First-principles data

## MgBe7 (P-6m2, #187)
r2SCAN+D4 results
remark: doubtful
density of states within about 0.4 eV of the Fermi level: 0.094 states/eV per atom